Simulation summary

## Ge5Si8C [R3m]
SevenNet-0 (machine-learned potential) results
bulk elastic modulus: 76 GPa